{"formula": "zinc-blende InAs", "sg": "F-43m", "case": "V on In's site, neutral, 2 unpaired electrons", "xc": "PBEsol", "nearest-neighbor V–As distance (4 As atoms) [Å]": 2.46}